Calculated properties

rhombohedral Ti4Ru intermetallic (R-3m), (10-10) surface, 6.4-Å-thick slab by HSE03 (remark: doubtful: it includes the strain energy of another functional's geometry) → γ_surf 2.5 J/m^2